Calculated properties

According to r2SCAN meta-GGA, hcp-Ru STGB (20$\bar{2}$1)[1$\bar{2}$10] with S solute (area per solute atom of 0.72 nm²) (remark: this method missed its lab check) has a segregation energy at the preferred site with respect to the substitutional position in bulk Ru (negative = exothermic) of -1.59 eV.
At the RPBE+D4 level, Si at the Ru(0001)/bilayer graphene coincidence interface (solute coverage of one atom per 0.82 nm², surface unit cells matched 13:16, relative rotation 13.9°, -1% and -1% strain on graphene) (remark: not checked against measurements; an idealized interface, with no sites tried inside the graphene; its dispersion energy is unsure; its electronic state is unsure) shows a segregation energy at the preferred site with respect to the substitutional position in bulk Ru (negative = exothermic) of -1.06 eV.
According to r2SCAN meta-GGA, Mg at the coincidence boundary between Ru (0001) and trigonal α-quartz SiO$_{2}$ (0001) terminated by O (most stable interstitial configuration, interfacial area of 0.82 nm² per solute, 13:4 surface-cell matching, rotated 13.9°, strains of -0.9% and -0.9% applied to SiO$_{2}$) (remark: not checked against measurements; an idealized interface, with no sites tried inside the SiO2; an atom of the other material was displaced) has an energy change on moving the solute from a substitutional site in bulk Ru to the segregation site of -4.61 eV.